Computed values

With r2SCAN meta-GGA, we obtain for Cu2ZnSnS3Se in P1 ([010] axis strained by +2%, remaining dimensions unchanged) (remark: without LO-TO splitting) a highest phonon wavenumber at q = 0 (without LO–TO splitting) of 323 cm⁻¹.

Calculations on Rb2TiCl4Br2 in I4/mmm with PET-OMat-S+D3(BJ) (machine-learned potential) yield a volume per atom of 28.9 Å³/atom.

With DFT (PBEsol), we obtain for La2Bi2O4SeS in Pm a transverse sound velocity v_t of the polycrystalline aggregate of 1.753 km s⁻¹ and a Debye characteristic temperature from elastic data of 216.2 K.

With rVV10, we obtain for hexagonal Sb2Te ((0001) plane strained biaxially by +2%) a D(E) averaged from about 0.2 eV below to about 0.2 eV above E_F of 0.053 states/eV per atom, a strain energy per atom of 5.529 meV per atom and an avg. in-plane stress (+ = tension) of 1.319 GPa.

Calculations on In4Al2As3Sb3 in P3m1 (lattice parameters set to In4Al2P3Sb3 values) with MACE-MPA-0 (machine-learned potential) yield a lowest zone-center optical phonon frequency (negative if imaginary) of 22.23 cm⁻¹.

With rMS-RPBEl, we obtain for MnBi2O6 in P-31m (remark: not the ground state) a magnetic moment of 0.31 μB/atom.

With HISS, we obtain for InGaAsP in P-4m2 (uniaxially strained by -0.75% along [001]) a calculated energy band gap of 1.70 eV.

Calculations on GeN2 in Pa-3 (on the lattice of SiN2) with SCAN yield a calculated direct gap E_g,dir of 5.522 eV.

With HSE06 hybrid DFT, we obtain for LiYSeTe in R3m (remark: doubtful: it includes the strain energy of another functional's geometry) a heat of formation of -1.71 eV atom⁻¹.

With DFT (PBEsol), we obtain for Nb2V3Fe in R-3m a lowest zone-center optical phonon frequency (negative if imaginary) of 145.9 cm⁻¹.

Calculations on MgAu2ZnIn in P3m1 with r2SCAN meta-GGA yield a heat of formation of -0.38 eV atom⁻¹.

Calculations on MgZrN2 in R-3m with r2SCAN meta-GGA yield a volume per atom of 11.4 Å³/atom.

Calculations on ordered Mg0.75Zn0.25O in Pmmm ((001) plane strained biaxially by -1.2%) with PET-OMAD-S (machine-learned potential) yield a volume per atom of 9.3 Å³/atom.

With r2SCAN meta-GGA, we obtain for Ti3Ni3GeSi2 in P-62m (remark: doubtful) an intrinsic resistivity at 300 K of 121.7 μΩ cm.

With SevenNet-l3i5 (machine-learned potential), we obtain for SnTaNbO6 in Cm ((001) plane strained biaxially by +1%) a volume per atom of 15.1 Å³/atom.

With PBEsol+D3(BJ), we obtain for CaHgSe2 in R-3m an electron band mass of 0.10 m_0.

Calculations on SrCaGe2TeS3 in Pm with DFT (PBEsol) yield a volume per atom of 24.8 Å³/atom.

Calculations on Hf4AlB2Te in P-6m2 with AM05 yield a volume per atom of 17.8 Å³/atom.

Calculations on InGa6P7 in R3m (+1% biaxial strain in the (0001) plane) with MACE-MPA-0 (machine-learned potential) yield a volume per atom of 22.0 Å³/atom.

Calculations on MgTaGe in P4/nmm with DFT (PBEsol) (remark: without LO-TO splitting) yield a highest phonon wavenumber at q = 0 (without LO–TO splitting) of 283 cm⁻¹.

Calculations on Ba3Hf2PbO9 in P-3m1 with DFT (PBEsol) yield an electron band mass of 0.55 m_0.

Calculations on LiMg2NTe in P4/mmm with DFT (PBEsol) yield a heat of formation of -0.82 eV atom⁻¹.

Calculations on PbOsF6 in R-3 with DFT (PBEsol) yield a volume per atom of 16.9 Å³/atom.

Calculations on Ti4Zr3VGe4 in I-42m with PET-MAD-S 1.6 (machine-learned potential) yield an incompressibility of 112 GPa.

With PBEsol+DMFT, we obtain for MoSi3C4 in Cm a maximum dynamically screened moment of a d shell in the paramagnetic state of 0.363 μ_B, a maximum equal-time d-shell moment of 1.799 μ_B and a quasiparticle mass enhancement of 1.248.

Calculations on In3AlN2As2 in R3m with HSE06 hybrid DFT yield a calculated energy band gap of 0.00 eV.

Calculations on Li2TeF6 in P-31m with r2SCAN meta-GGA yield a heat of formation of -2.61 eV atom⁻¹.

With HSE06 hybrid DFT, we obtain for MgIn3O in Pm-3m a D(E) averaged from about 0.2 eV below to about 0.2 eV above E_F of 0.316 states/eV per atom, a second-order elastic constant C11 of 48.79 GPa, a second-order elastic constant C12 of 49.19 GPa and a second-order elastic constant C44 of -8.54 GPa.

Calculations on Ce3SnO8 in Pm-3m with r2SCAN meta-GGA yield a volume per atom of 12.9 Å³/atom.

Calculations on K4Na2PAs in P-6m2 with HSE06 hybrid DFT yield a lowest zone-center optical phonon frequency (negative if imaginary) of 61.59 cm⁻¹.

With DFT-LDA, we obtain for Li3SbS3Te in R3m a G_VRH of 4.19 GPa, a Hill Young's modulus E_H of 10.84 GPa, a second-order elastic constant C11 of 15.82 GPa, a second-order elastic constant C12 of 5.33 GPa and a second-order elastic constant C13 of 6.85 GPa.

With MACE-MPA-0 (machine-learned potential), we obtain for TiNbC2 in Pmm2 (on the lattice of WNbC2) a lowest zone-center optical phonon frequency (negative if imaginary) of 103.1 cm⁻¹.